Calculated properties

We ran DFT (PBEsol) on a sheet of Ga2TeSe (-0.5% biaxial strain in its plane) and found that its energy difference ΔE with respect to the unstrained lattice is 0.638 meV per atom and its average in-plane stress σ$_{2D}$ (+ tensile, − compressive) is -0.403 N/m.
When tetragonal Sc$_{2}$Ba$_{2}$CuO$_{6}$ (space group #139) is calculated with DFT (PBE), the average volume per atom is 15.1 A^3/atom.
We ran PET-OMAD-S (machine-learned potential) on monoclinic ordered Hf$_{0.25}$Zr$_{0.25}$Ti$_{0.5}$Si (space group #6) ([001] axis strained uniaxially by +1.5%) and found that its energy difference ΔE with respect to the unstrained lattice is 1.814 meV per atom and its uniaxial stress (+ tensile, − compressive) is 2.347 GPa.
When orthorhombic Na$_{3}$Cu$_{3}$NAs (space group #47) is calculated with PET-OMAD-S (machine-learned potential), the average volume per atom is 25.7 A^3/atom.
When Mg6CdZnO8 (space group C2/m) (+0.75% uniaxial strain along [100]) is calculated with vdW-DF, the average volume per atom is 10.7 A^3/atom.
We ran PET-MAD-S 1.6 (machine-learned potential) on tetragonal AuCu$_{2}$AsTe$_{4}$ (space group #111) and found that its K$_{0}$ is 53 GPa.
When monoclinic indium antimonide (space group #12) is calculated with r2SCAN meta-GGA, the density of electronic states g(E) within roughly 0.2 eV on either side of the Fermi level is 0.496 states/eV per atom and the avg. Fermi velocity v$_{F}$ is 12.00 10⁵ m/s.
When Au2CdSnTe4 (space group I-42m) (at 1 GPa) is calculated with DFT (PBE), the density of electronic states g(E) within roughly 0.2 eV on either side of the Fermi level is 0.108 states/eV per atom.